Calculations on Zr₃Si₃N₈ in No. 146 with HSE06@PBE yield a calculated direct band gap of 3.813 eV.

Calculations on BaPbHf₂O₆ in No. 123 with HSEsol yield a calculated direct band gap of 4.692 eV.

Calculations on In₃GaN₄ in No. 156 with HSE06 hybrid DFT yield a calculated direct band gap of 0.848 eV.

Calculations on K₂S₃ in No. 62 with DFT (PBE) yield a calculated direct band gap of 1.240 eV.